DFT results

PBEsol+SOC run on CdTe₅ in P2/m finished: DOS near EF (about ±0.4 eV) = 0.469 states/eV per atom
MGGAC run on GeSiC2 in P-4m2 finished: calculated smallest valence-to-conduction band gap at the same k-point = 2.419 eV
OFR2 run on ScAlN2 in P3m1, +2% biaxial strain in the (11-20) plane, other dimensions held finished: strain energy per atom = 10.24 meV per atom, direction-averaged in-plane stress σip (positive for tension) = 6.820 GPa
DD-r2SCANH run on Bi3AsSe3Te3 in R3m finished: calculated smallest valence-to-conduction band gap at the same k-point = 0.783 eV